ZnS0.5Te0.5–Zn0.9375Mg0.0625S0.3125Se0.6875 heterointerface on a (001) GaAs substrate by HSE06+SOC → electron barrier from the first layer into the second -0.344 eV, hole barrier from the first layer into the second 0.711 eV, calculated first layer's gap 2.15 eV, calculated second layer's gap 2.52 eV
ZnSe–Hg0.25Zn0.75S0.5Se0.5 heterointerface on a (001) GaAs substrate by HSE06+SOC → electron barrier from the first layer into the second -0.556 eV, hole barrier from the first layer into the second 0.0867 eV, calculated first layer's gap 2.32 eV, calculated second layer's gap 1.85 eV
In0.25Ga0.75Sb–AlAs0.5Sb0.5 heterointerface on a (001) GaSb substrate by HSE06+SOC → electron barrier from the first layer into the second 0.226 eV, hole barrier from the first layer into the second 0.694 eV, calculated first layer's gap 0.400 eV, calculated second layer's gap 1.32 eV
Si/Ge on Si0.59Ge0.41(001) by HSE06+SOC → electron barrier from the first layer into the second 0.647 eV, hole barrier from the first layer into the second -0.836 eV, calculated first layer's gap 0.854 eV, calculated second layer's gap 0.664 eV [lab value: the interface of Si with Ge: conduction band offset 0.222 eV (in size, 298 K, n-Ge on p-Si heterojunction, capacitance-voltage), valence band offset 0.74 eV (Ge's edge is the higher, (100) face, pseudomorphic, strained Ge on Si substrate; derived using calculated deformation potentials, core-level photoemission)]
Ge–Al0.4375Ga0.5625As0.375P0.625 heterointerface on a (110) GaAs substrate by HSE06+SOC (remark: this method failed a lab check: barrier for electrons) → electron barrier from the first layer into the second 0.182 eV
Al0.0625Ga0.9375As0.5625Sb0.4375/In0.4375Ga0.5625As0.75Sb0.25 on InP(001) by HSE06+SOC → electron barrier from the first layer into the second -0.347 eV, hole barrier from the first layer into the second 0.0196 eV, calculated first layer's gap 0.764 eV, calculated second layer's gap 0.437 eV
Al0.25Ga0.75As–GaAs heterointerface on a (001) GaAs substrate by HSE06+SOC → electron barrier from the first layer into the second -0.174 eV, hole barrier from the first layer into the second -0.145 eV, calculated first layer's gap 1.62 eV, calculated second layer's gap 1.30 eV [lab value: the interface of Al0.25Ga0.75As with GaAs: valence band offset 0.09 eV (GaAs's edge is the higher, superlattice, extrapolated to zero pressure, low temperature, photoluminescence under pressure); the interface of GaAs with Al0.25Ga0.75As: conduction band offset 0.2 eV (in size, approximate composition)]
InAs–GaAs0.5Sb0.5 heterointerface on a (001) InP substrate by HSE06+SOC → electron barrier from the first layer into the second 0.640 eV, hole barrier from the first layer into the second -0.217 eV, calculated first layer's gap 0.319 eV, calculated second layer's gap 0.741 eV
Zn0.5625Cd0.4375Se/Zn0.1875Mg0.8125Se on InP(001) by HSE06+SOC → electron barrier from the first layer into the second 0.738 eV, hole barrier from the first layer into the second 0.706 eV, calculated first layer's gap 1.78 eV, calculated second layer's gap 3.22 eV
In0.6875Ga0.3125As0.5625P0.4375–In0.3125Al0.6875As0.75P0.25 heterointerface on a (001) InP substrate by HSE06+SOC → electron barrier from the first layer into the second 0.665 eV, hole barrier from the first layer into the second 0.166 eV, calculated first layer's gap 0.884 eV, calculated second layer's gap 1.72 eV
β-In0.25Ga1.75O3–β-Al0.75Ga1.25O3 heterointerface on a (010) β-Ga2O3 substrate by a dielectric-dependent hybrid+SOC → electron barrier from the first layer into the second 1.01 eV, calculated first layer's gap 4.85 eV, calculated second layer's gap 5.78 eV
In0.3125Ga0.6875As0.8125Sb0.1875/Al0.5625Ga0.4375As0.375Sb0.625 on InP(001) by HSE06+SOC → electron barrier from the first layer into the second 0.941 eV, hole barrier from the first layer into the second -0.0848 eV, calculated first layer's gap 0.513 eV, calculated second layer's gap 1.37 eV
In0.25Ga0.75As0.25Sb0.75–In0.5625Al0.4375As0.5Sb0.5 heterointerface on a (001) InAs substrate by HSE06+SOC → electron barrier from the first layer into the second 0.227 eV, hole barrier from the first layer into the second 0.345 eV, calculated first layer's gap 0.347 eV, calculated second layer's gap 0.919 eV
β-In0.25Ga1.75O3–β-Al1.25Ga0.75O3 heterointerface on a (−201) β-Al0.25Ga1.75O3 substrate by a dielectric-dependent hybrid+SOC → electron barrier from the first layer into the second 1.08 eV, calculated first layer's gap 4.90 eV, calculated second layer's gap 6.44 eV
Ge–AlAs0.375P0.625 heterointerface on a (110) Ge substrate by HSE06+SOC (remark: this method failed a lab check: barrier for electrons) → electron barrier from the first layer into the second -0.166 eV
In0.375Al0.5Ga0.125N–AlN heterointerface on a (0001) GaN substrate by HSE06+SOC → electron barrier from the first layer into the second 1.90 eV
β-Ga2O3–β-Al1.5In0.5O3 heterointerface on a (001) β-Ga2O3 substrate by a dielectric-dependent hybrid+SOC → electron barrier from the first layer into the second 0.813 eV, calculated first layer's gap 5.04 eV, calculated second layer's gap 6.11 eV
GaAs0.3125Sb0.6875/AlAs on Al0.75Ga0.25As0.8125Sb0.1875(001) by HSE06+SOC → electron barrier from the first layer into the second -0.161 eV, hole barrier from the first layer into the second 1.28 eV, calculated first layer's gap 0.729 eV, calculated second layer's gap 1.85 eV
β-Al0.25In0.25Ga1.5O3–β-Al1.5In0.25Ga0.25O3 heterointerface on a (−201) β-Al0.5In0.25Ga1.25O3 substrate by a dielectric-dependent hybrid+SOC → electron barrier from the first layer into the second 0.870 eV, calculated first layer's gap 5.00 eV, calculated second layer's gap 6.18 eV
In0.5625Al0.0625Ga0.375As–In0.5625Al0.3125Ga0.125P heterointerface on a (001) InP substrate by HSE06+SOC → electron barrier from the first layer into the second 0.689 eV, hole barrier from the first layer into the second 0.414 eV, calculated first layer's gap 0.691 eV, calculated second layer's gap 1.79 eV
In0.1875Ga0.8125Sb–AlAs0.125Sb0.875 heterointerface on a (001) GaSb substrate by HSE06+SOC → electron barrier from the first layer into the second 0.509 eV, hole barrier from the first layer into the second 0.574 eV, calculated first layer's gap 0.425 eV, calculated second layer's gap 1.51 eV
InAs–Al0.6875Ga0.3125As0.5625Sb0.4375 heterointerface on a (001) InP substrate by HSE06+SOC → electron barrier from the first layer into the second 1.14 eV, hole barrier from the first layer into the second 0.0696 eV, calculated first layer's gap 0.319 eV, calculated second layer's gap 1.53 eV
In0.375Ga0.625As0.75P0.25–AlAs heterointerface on a (001) GaAs substrate by HSE06+SOC → electron barrier from the first layer into the second 0.304 eV, hole barrier from the first layer into the second 0.570 eV, calculated first layer's gap 1.10 eV, calculated second layer's gap 1.97 eV
CdTe–Cd0.1875Mg0.8125Se0.3125Te0.6875 heterointerface on a (001) CdTe substrate by HSE06+SOC → electron barrier from the first layer into the second 0.532 eV, hole barrier from the first layer into the second 0.532 eV, calculated first layer's gap 1.27 eV, calculated second layer's gap 2.33 eV